Simulation summary

TASK run on C dangling bond (backed by three C, a C on a Si site of the top layer) with added O near the interface of SiO2 on the polar faces of 4H-SiC (model 4), 4H-SiC(0001) Si-face/SiO2, interface no. 1, 1.1 Å on the semiconductor side (remark: one site in one model; shallow levels aren't counted; a lower structure may be missing; the passivant also bonds to other atoms; the defect moves or rebonds away from this site; its depth differs with its charge) finished: stable charge state at the VBM of 4H-SiC = 1 e, equilibrium charge state at E_F = E_C in 4H-SiC = -1 e
r2SCAN+rVV10 run on wurtzite ZnO doped with 25% Be on the cation sites, (0001) film, -2% biaxial strain, Zn36Be12O48 SQS cell, homogeneous polarization switching via the h-BN-like structure (remark: this method missed its lab check; real films switch at far lower fields) finished: E_c,int from the path's maximum slope, forward direction = 39.8 MV/cm, ideal coercive field from the steepest point of the switching energy profile, backward = 42.8 MV/cm
HSE06 hybrid DFT run on HfZrO4 in Pc, Al on Hf's site next to La on Zr's site, polar orthorhombic phase, Hf and Zr in alternate (001) planes, charge -1, spin 1/2, about C1 symmetry, nucleus: O with 2 Zr at 2.04 to 2.17 Å and 1 Hf at 2.13 Å, 4.57 Å from the atom with the most spin (remark: this charge is never the stable one) finished: ¹⁷O principal hyperfine coupling constant (smallest in magnitude) = -0.69 MHz, ¹⁷O principal hyperfine coupling constant (middle by magnitude) = -0.85 MHz, principal component of A(¹⁷O) with the largest absolute value = -17.1 MHz, core correction A_1c to the ¹⁷O Fermi-contact hyperfine coupling = 4.48 MHz
r2SCAN+rVV10//rev-vdW-DF2 run on HCHO(a) → CH2(a) + O(a) on Ru(0001) precovered with 1.3 2,4-dimethylpentadienyl/nm², 1.59 nm² cell, dmpd: 2,4-dimethylpentadienyl (remark: the same calculation in rev-vdW-DF2 missed its lab check on clean surfaces' barriers) finished: E_a from the adsorbed reactant = 1.13 eV, E_TS − E(separately adsorbed products) = 2.29 eV
LAK on r2SCAN geometries run on amorphous In-Ga-Zn-O (In:Ga:Zn = 2:1:2), O atom (bonded to 1 In and 3 Zn; 3.78 Å from the defect) at an O vacancy (charge +2; the missing O was bonded to 2 In, 1 Ga and 1 Zn; nearest metals Ga at 1.6 Å, Zn at 1.9 Å, In at 2.5 Å, In at 2.7 Å and In at 3.3 Å) (remark: such values missed their lab check; a learned potential made the glass; includes a lasting rearrangement of the glass) finished: oxygen-17 quadrupolar coupling C_Q = 1.89 MHz
HSE06 hybrid DFT run on hexagonal La2O3 in P-3m1, Zr on La's site next to interstitial O, in its lowest form at each charge (remark: not checked against measurements) finished: lowest principal value of the elastic dipole tensor for q = +1, E_F = E_VBM (positive = expansive) = -3.2 eV, intermediate principal value of the elastic dipole tensor (positive = expansive) for charge state +1, Fermi level at the VBM = -0.9 eV, maximum principal elastic dipole, charge +1, E_F − E_VBM = 0 (positive for expansion) = 8.8 eV
transition-state theory on rev-vdW-DF2//r2SCAN+rVV10 run on α-cristobalite SiO2(101) with 4.9 single silanols per nm², reaction O-H* + ScCp3 → O-Sc(C5H5)2* + CpH (first ligand exchange), 1.63 nm² cell (remark: r2SCAN+rVV10 missed its lab check on barriers) finished: log10(k_f/s⁻¹) at 100 °C starting from the adsorbed pre-reaction complex = 10.3, log10(k_f/s⁻¹) at 200 °C starting from the adsorbed pre-reaction complex = 10.8, log10(k_f/s⁻¹) at 300 °C starting from the adsorbed pre-reaction complex = 11.2, log10(k_f/s⁻¹) at 400 °C starting from the adsorbed pre-reaction complex = 11.4
r2SCAN ΔSCF on r2SCAN+rVV10 geometries run on clean monoclinic HfO2(001) surface, surface Hf atom (bonded to 5 O, and to N of the adsorbate; 0.6 Å below the adsorbate-free surface's top heavy atom; one of 2 alike) beside reacted Ta(NMe2)5 (split into C8H24N4Ta (on Hf and O) and C2H6N (on Hf)), at a coverage of 0.95/nm² (remark: its lab check passed, but had no case like this; the surface is metastable, as it has a lower form; includes a rearrangement of the slab; its calibration, in a metal, may not carry over; other products may be lower; less sure for a transition metal in a compound) finished: binding energy E_b of the hafnium 4f7/2 level with respect to the vacuum level of the surface without adsorbates (calibrated to one measured line) = 21.61 eV
r2SCAN+rVV10 run on amorphous SiO2 with one OH group to six Si (modelled as Si36O75H6), one Cl2 molecule, at one cell's bottleneck, centred 2.2 Å from the nearest atom of the undisturbed glass, closest contact Cl to H 2.75 Å (remark: not checked against measurements; the glass is a bond-switching model) finished: activation energy for permeation, from the gas phase to the top of the easiest path through the glass = 0.64 eV, overall diffusion barrier along the optimal minimum-energy path (MEP) through the glass, referenced to the lowest-energy site = 1.27 eV, zero-point energy (ZPE) correction to the energy barrier for permeation = 0.04 eV
RPBE run on diffusion of the pair of substitutional Ti and a vacancy on Ni sites along the Σ7 (321)[-111] symmetric tilt grain boundary in CsCl-type NiAl (remark: not checked against measurements) finished: migration energy along [-111] = 2.30 eV, migration energy along [1-45] = 2.59 eV, migration barrier along the easiest direction, referenced to bulk = -0.17 eV, migration barrier in the easiest direction minus the bulk's, plus the segregation energy = -1.17 eV
r2SCAN+rVV10 + harmonic transition-state theory on rescaled rev-vdW-DF2 geometries and vibrations run on diffusion of O toward the bulk at the Al/Ru-terminated RuAl(110) surface, 1.3 O atoms per nm², from the lowest-energy adsorption site to the lowest-energy subsurface site at depth ≤ 2.15 Å (remark: not checked against measurements; the slab may have a lower magnetic state) finished: decimal logarithm of the rate constant k in reciprocal seconds at 200 °C = -10.6, decimal logarithm of the rate constant k in reciprocal seconds at 300 °C = -6.5, decimal logarithm of the rate constant k in reciprocal seconds at 400 °C = -3.6
DFT-LDA run on (Mg, Nb) co-doped SrZrO3 perovskite (1 Mg and 2 Nb on Zr sites per 8 f.u.), minimum-energy configuration among those sampled, fully optimized, P-1 symmetry, a ≤ b ≤ c in pseudocubic notation (remark: the same calculation in r2SCAN+rVV10 missed its lab check) finished: soft phonon frequency for polarization along a = 91 cm^-1, soft-mode wavenumber along b = 80 cm^-1, soft phonon frequency for polarization along c = 163 cm^-1, soft-mode fraction of the ionic dielectric constant along a = 0.14, soft-mode share of the b-axis lattice permittivity = 0.14, soft-mode share of the c-axis lattice permittivity = 0.20
HSE06 on r2SCAN geometries run on amorphous In-Ga-Zn-O (In:Ga:Zn = 2:1:1), Ga atom (with a share of the trapped electrons; neighbours O at 1.96, 2.00, 2.03 and 2.22 Å; nearest metal Ga at 2.48 Å; 1.63 Å from the defect) at an O vacancy holding one H (charge -1; as H on metal; the missing O was bonded to 1 In, 2 Ga and 1 Zn; nearest metals Ga at 1.6 Å, Ga at 1.6 Å, Zn at 2.1 Å, In at 2.1 Å and In at 3.7 Å) (remark: such values missed their lab check; a learned potential made the glass; it may ionize in a larger cell; metals trap two of the electrons, and in HSE06 such forms are almost never as stable as charge +1) finished: nuclear quadrupole coupling constant C_Q of ⁷¹Ga = 18.9 MHz, quadrupolar asymmetry parameter η_Q = 0.56
ωB97M-V/C-PCM//B3LYP-D4 run on reaction in which H2O2 in water oxidizes the cadmium–selenium bond of the CdSe model cluster Cd(OH)(H2O)2-SeH, with 3 extra water molecules treated explicitly, 1 mol L⁻¹ etchant, oxidation via a multistep mechanism (remark: this method missed its lab check; probably too high, as this functional overestimates saddles with a long O-O bond; includes the metal's uptake of water; the metal may hold too few waters) finished: ΔG(TS2) vs. separated reactants (Se–O forming, Cd–Se and O–O breaking, H transfer, 25 °C) = 101.8 kJ mol⁻¹
r2SCAN+rVV10 run on polar o-Hf0.5Zr0.5O2 co-doped on the cation sublattice with Zn (6.25%) and W (6.25%), unstressed, one Hf14Zr14Zn2W2O64 special quasi-random structure, single-domain, long axis labelled 1, positive 3 along the polarization relative to the fluorite parent phase (remark: not checked against measurements) finished: d33 = -2.3 pm/V, d31 = -5.0 pm/V, d32 = -2.1 pm/V, d15 = -3.8 pm/V, d24 = 8.1 pm/V, substrate-clamped piezoelectric response d33,f along c = -4.31 pm/V
r2SCAN meta-GGA run on an extra Cd atom in amorphous Si3N4, mean over cells' lowest sites (remark: not checked against measurements; a learned potential made the glass; the guest binds to a flaw of the glass in some cells) finished: (0/2+) CTL above the VBM = 1.29 eV